DFT results

* Ge at the Σ3 (112)[1-10] symmetric tilt grain boundary in fcc Ir, substituting for Ir 0.5 Å from the boundary plane, one solute atom per 0.72 nm²: r2SCAN meta-GGA (remark: this method missed its lab check) energy of the segregated solute minus that of the solute on a substitutional site in bulk Ir -0.58 eV